First-principles data

crystal & system & theory & remark & result \\
\hline
CH2OH* → HCHO* + H* on Mo(321) & - & RPBE//rev-vdW-DF2 & not checked against measurements & reaction energy relative to isolated adsorbed species, without coadsorbate interactions -1.05 eV \\
bare ruthenium(0001) & reaction MoCl5 → MoCl4* + Cl* at a full inhibitor layer of acetic acid (bound by AcOH → C2H3O2* + ½ H2; 7.6 per nm²), less one molecule per cell,, surface cell area 1.57 nm² & optB88-vdW//r2SCAN+rVV10 & not checked against measurements; the inhibitors move aside, over an unknown barrier & final-state energy with products adsorbed, relative to reactants at infinite separation -1.96 eV \\